First-principles data

1. K5V3F20 (P-1): r²SCAN+rVV10 mean atomic volume 13.8 Å³/atom
2. SiBrCl (P21/m): r²SCAN+rVV10 calculated density 2.69 g/cm^3, formation energy with respect to competing phases 61 meV per atom, cohesion energy 3.47 eV/atom
3. Mo3Se2S4 (P-62m, #189): r²SCAN+rVV10 enthalpy of formation -0.89 eV/atom
4. InI (indium(I) iodide) (Pm-3m, #221): r²SCAN+rVV10 with independent particles and HSE06's gap, where absorption reaches 1 per μm (remark: by direct transitions alone, 0.44 eV above the indirect gap) photon energy at which the absorption coefficient reaches 1 μm⁻¹ 1.61 eV